With r²SCAN, we obtain for orthorhombic AsTeV [Immm, No. 71] an As–As nearest-neighbor distance of 2.47 Å, a shortest V–As distance of 2.64 Å and a shortest V–Te distance of 2.76 Å.
Calculations on orthorhombic Cl2LaRbTe [Cmcm, No. 63] with r2SCAN+rVV10 yield a shortest La–Cl distance of 2.74 Å, a shortest Rb–Cl distance of 3.25 Å and a shortest La–Te distance of 3.26 Å.